First-principles data

crystal & symmetry & case & functional & remark & result \\
\hline
monoclinic ZrO₂ & - & cadmium atom occupying a zirconium lattice site (CdZr), in the growth that favours it most, with chemical potentials relative to the elements of -1.42 eV for Cd and -9.04 eV for Zr & r2SCAN with HSE06 band edges + a polaron self-interaction correction & not checked against measurements & defect formation energy of the -1 charge state for EF at the valence band edge 4.68 eV \\
cubic SrTiO₃ & Pm3̄m & phosphorus atom occupying an oxygen lattice site (PO), in the growth that favours it most, with chemical potentials relative to the elements of -0.27 eV for P and -4.2 eV for O & r2SCAN with HSE06 band edges & an unsure finite-size correction; not checked against measurements & defect formation energy of the +5 charge state for EF at the valence band edge -9.18 eV \\
cubic Y₂O₃ & - & tungsten interstitial defect (Wᵢ), in the growth that favours it most, with chemical potentials relative to the elements of 0 eV for W & r2SCAN with HSE06 band edges & a lower state may be missing; an unsure finite-size correction; not checked against measurements & defect formation energy of the +6 charge state for EF at the valence band edge -9.39 eV; defect formation energy of the +5 charge state for EF at the valence band edge -7.89 eV; defect formation energy of the +4 charge state for EF at the valence band edge -6.03 eV; defect formation energy of the +3 charge state for EF at the valence band edge -4.12 eV; formation energy ΔEf with the Fermi level at the center of the bandgap 4.36 eV \\
wurtzite GaN & P63mc & interstitial Mg, in the growth that favours it most, with chemical potentials relative to the elements of -0.67 eV for Mg & r2SCAN with HSE06 band edges + a hydrogenic model with r2SCAN's band mass & a lower state may be missing; not checked against measurements & defect formation energy of the +1 charge state for EF at the valence band edge 2.82 eV; defect formation energy of the 0 charge state for EF at the valence band edge 6.01 eV \\
wurtzite AlN & P63mc & Ca on Al's site, in the growth that favours it most, with chemical potentials relative to the elements of -1.15 eV for Ca and -2.23 eV for Al & r2SCAN with HSE06 band edges + a polaron self-interaction correction & not converged with the cell's size; not checked against measurements & defect formation energy of the 0 charge state for EF at the valence band edge 3.37 eV \\
Ta₃N₅ & Cmcm & niobium atom occupying a tantalum lattice site (NbTa), on the 8f site with 6 N neighbours at a mean 2.09 Å, with chemical potentials relative to the elements of -1.68 eV for Nb and -1.68 eV for Ta & r2SCAN with HSE06 band edges & the defect may not keep this charge in a larger cell; not checked against measurements & defect formation energy of the -1 charge state for EF at the valence band edge 3.21 eV; defect formation energy of the -2 charge state for EF at the valence band edge 5.97 eV \\
wurtzite CdS & P6₃mc & arsenic atom occupying a sulfur lattice site (AsS), in the growth that favours it most, with chemical potentials relative to the elements of -0.1 eV for As and -1.38 eV for S & r2SCAN+rVV10 with HSE06 band edges & the defect may not keep this charge in a larger cell; an unsure finite-size correction; not checked against measurements & defect formation energy of the +4 charge state for EF at the valence band edge 0.62 eV \\
rutile TiO2 & P42/mnm & interstitial As, in the growth that favours it most, with chemical potentials relative to the elements of 0 eV for As & r2SCAN with HSE06 band edges & a lower state may be missing; not checked against measurements & defect formation energy of the +3 charge state for EF at the valence band edge -4.21 eV; defect formation energy of the +1 charge state for EF at the valence band edge 2.12 eV \\